crystal  space group  system  theory  result
BiSc3O6  Ia-3  (111) surface  r2SCAN meta-GGA  IP 5.1 eV
ordered Ta₀.₅Nb₀.₅N  P6̄m2, No. 187  -  r2SCAN meta-GGA  atomic volume 11 Å³/atom
TaMo2C3  P63/mmc  -  r2SCAN meta-GGA  bulk elastic modulus 350 GPa
barium calcium hydride (Ba₂CaH₆)  P3̄m1, No. 164  (101̄1) surface  r2SCAN+rVV10  surface energy per unit area 0.5 J/m2
Sr4AgO6  C2/c  element: O  r2SCAN meta-GGA  formation energy of a surface O vacancy 0.79 eV
SrRb₃IO₆  R3̄c, No. 167  -  HSE06 hybrid DFT  computed direct band gap 3.81 eV
MgBeTe2  Pca21  -  HSE06 hybrid DFT  computed band-gap energy 3.1 eV
InCdAsTe  Pmn2₁, No. 31  -  r2SCAN meta-GGA  atomic volume 32 Å³/atom
sodium protactinium phosphide (NaPa₃P₄)  R3̄m, No. 166  -  r2SCAN meta-GGA  mass density 7.54 g cm⁻³; ΔE vs. competing phases 14 meV per atom; cohesion energy 5.44 eV atom⁻¹; density of states at the Fermi level 0.71 per eV per atom
CsSc10Te12  P2/m  -  r2SCAN+rVV10  shear elastic modulus 19 GPa; tensile modulus 49 GPa
Zn₈Cd₄Mg₃PbSe₁₆  P4̄m2, No. 115  -  an optimally tuned hybrid (PBE-based)  tuned fraction of short-range exact exchange 30.1 %; Wannier function spread (tuning orbital) 4.05 Å²
yttrium aluminum bromide (Y₃AlBr₃)  Pm3̄m, No. 221  -  r2SCAN+rVV10  E_f -1.4 eV atom⁻¹